DFT results

We ran r2SCAN+rVV10 on the reaction Mo(MeCp)(CO)2(NO) → Mo(MeCp)(CO)(NO)* + CO* (Mo(MeCp)(CO)2(NO) = dicarbonyl(methylcyclopentadienyl)(nitrosyl)molybdenum) at a full inhibitor layer of butanethiol (bound by BuSH → C4H9* + S* + ½ H2; 2.7 per nm²) on bare W(110) (1.48 nm² cell) (remark: the inhibitors move aside, over an unknown barrier) and found that its reacting Mo···C separation at the transition state is 2.62 Å and its reacting C···W separation at the transition state is 2.38 Å.